{"compound": "BaSc3HfGeN3", "space_group": "Cmcm", "method": "r²SCAN", "average volume per atom [Å3/atom]": 17.3}